First-principles data

r²SCAN predicts that a (100)-oriented surface of MgTaNbO6 (P-421m) (7.1 Å film) has an ionization energy of 8.23 eV.
r2SCANh predicts that a (100)-oriented surface of MnCoF4 (Cmmm) (10.1 Å film) (remark: not the ground state) has an ionization energy of 5.70 eV.
PBE+D3(BJ) predicts that a sheet of tetradymite-type Sb2SeTe2 (R-3m) (2 layers) has an ionization energy of 4.71 eV.
GGA-PBE gives a sheet of Bi3SbTe6 an ionization energy of 5.27 eV.
GGA-PBEsol gives a sheet of Bi6Te5SSe3 (remark: doubtful) an ionization energy of 5.91 eV.
DFT-LDA gives a sheet of monoclinic GaTe (1 layer) an ionization energy of 5.11 eV. Measurements on GaTe (C2/m) find an ionisation energy of 4.95 eV.
GGA-PBE gives a (110) film of BN (about 9 Å thick, with Al for the outermost B) an ionization energy of 2.79 eV.
r²SCAN gives the (010) surface of Sn3SiGe2C6 (Cm) (15.3 Å film) an ionization energy of 5.14 eV.
PBE+D3(BJ) predicts that a (100)-oriented surface of beta-Ga2O3 (C2/m) (17.7 Å film) has an ionization energy of 6.92 eV.
r2SCAN+D3(BJ) gives a sheet of HfS3 (P21/m) (3 layers) an ionization energy of 6.20 eV.
HSE06@PBE predicts that a (111)-oriented surface of antifluorite Li2Te (11.3 Å film) has an ionization energy of 5.04 eV.
DFT-LDA gives a sheet of Mo4TeSeS6 (remark: doubtful) an ionization energy of 5.65 eV.
r2SCAN0 predicts that the (010) surface of CoP2 (P21/c) (11.1 Å film) (remark: doubtful: the step to a band edge, which was taken from another method's bands, may not hold here) has an ionization energy of 6.01 eV.
HSE03 predicts that a (111)-oriented surface of Cs2SnI6 double perovskite (20.0 Å film) has an ionization energy of 6.13 eV. Measurements on Cs2SnI6 (Fm-3m) find an ionisation energy of 5.92 eV (approximate value, X-ray photoelectron spectroscopy).
HSE06@PBE gives a (110)-oriented surface of zincblende CdSe (11.0 Å film) an ionization energy of 6.22 eV. When CdSe (phase not stated) is measured, the ionisation energy is 6.62 eV (single crystal, (110) face, 1x1 surface).
PBEsol+D3 predicts that a (110)-oriented surface of beta-SiC (6.2 Å film, hydrogen-capped) has an ionization energy of 5.13 eV.